{"compound": "CuAl", "space_group": "C2/m", "system": "Ru on Cu's site, the 4i Cu site whose nearest neighbor is Al at 2.49 Å, cell with β = 125°", "method": "r2SCAN meta-GGA", "remark": "not checked against measurements", "formation energy relative to that of Ru's most stable site (extreme Cu-rich limit, where a native defect costs no energy) [eV]": 0.00, "formation energy relative to that of Ru's most stable site (extreme Al-rich limit, where a native defect costs no energy) [eV]": 0.00, "formation energy relative to that of Ru's most stable site (chemical potentials midway between their two extremes) [eV]": 0.00}
{"compound": "CoSi2 (cobalt disilicide)", "space_group": "Fm-3m", "system": "Ru interstitial (Ru_i)", "method": "DFT (PBEsol)", "remark": "not checked against measurements", "formation energy relative to that of Ru's most stable site (extreme Co-rich limit, where a native defect costs no energy) [eV]": 0.00, "formation energy relative to that of Ru's most stable site (extreme Si-rich limit, where a native defect costs no energy) [eV]": 0.27, "formation energy relative to that of Ru's most stable site (chemical potentials midway between their two extremes) [eV]": 0.00}